Computed values

## Nb1 Si6 Ta2 (001) in C222, t$_{film}$ = 6.6 Å
DFT-PBEsol results
remark: doubtful: it includes the strain energy of another functional's geometry
surface energy: 2.63 J/m²

## Se1 Tl1 (101) in I4/mcm, t$_{film}$ = 5.2 Å
PET-OMAD-S (machine-learned potential) results
surface energy: 0.25 J/m²

## As1 Ni1 Rh1 (100) in P4/nmm, t$_{film}$ = 5.3 Å
DFT (LDA) results
work function: 4.92 eV

## Ag1 Au2 Pd2 Pt1 in Amm2
WC results
computed band gap: 0.00 eV

## tetragonal WO$_3$ (100) in P4/ncc, t$_{film}$ = 10.5 Å
DFT-HSE06 results
electron affinity: 6.96 eV
lab value: WO3 (P21/c): electron affinity 6.4 eV

## Al1 Fe3 in Fm$\bar{3}$m, In on the Al site, substituted fraction x = 1/8
WC results
net spin moment of the cell: 46.32 μB
largest spin moment on one atom: 2.364 μB

## As5 Ga3 In2 in C2
PET-MAD-S 1.6 (machine-learned potential) results
volume: 24.9 Å³ per atom

## Ge7Si5 in P3m1, P substituting for Si (site 5 of 5), 20% P
DFT-r2SCAN results
lattice constant a: 3.945 Å
lattice constant c: 19.19 Å
mean distance from the doped site to its 4 nearest neighbours: 2.389 Å
change in volume per atom: 0.106 %

## Cd2SeTe in P3m1, (11-20) surface, 4.4 Å film
DFT-r2SCAN results
ionization energy: 5.97 eV

## ilmenite-type NaNbO$_3$ (10$\bar{1}$1) in R$\bar{3}$, t$_{film}$ = 8.9 Å
HSE06+D3(BJ) results
computed band gap: 5.31 eV
lab value: bulk NaNbO3 (perovskite, Pbcm): band gap 3.3 eV

## Al1 As2 Ga2 Sb1 in Cm
DFT-PBE results
formation energy: -0.30 eV per atom

## Al5 As2 Sb3 in I$\bar{4}$m2, neutral vacant As site, 30-atom simulation cell, with respect to the elemental phases
DFT-PBEsol results
formation energy: 3.64 eV

## C2 Sc1 V1 (11$\bar{2}$0) in R$\bar{3}$m, t$_{film}$ = 4.6 Å
WC results
density of states within about 0.2 eV of the Fermi level: 0.582 states/eV per atom

## B4 Co1 Fe3 in Pmn2$_1$
DFT-PBEsol results
density of states within about 0.4 eV of the Fermi level: 0.751 states/eV per atom
spin polarisation near the Fermi level: -59.36 %
largest spin moment on one atom: 1.245 μB

## CaBe2Ge2-type ThNi$_2$P$_2$ (100), t$_{film}$ = 4.1 Å
DFT-r2SCAN results
surface energy: 1.16 J/m²

## 2H-SiGe
PET-OMAD-S (machine-learned potential) results
bulk modulus: 77 GPa